Calculated properties

WC run on Sc3HfZn4 (P4/mmm) finished: volume per atom = 18 Å³/atom
PBEsol run on InGaAl2N4 (I-4), -1.5% biaxial strain in the (001) plane finished: strain energy = 4.198 meV per atom, avg. in-plane stress (+ = tension) = -3.684 GPa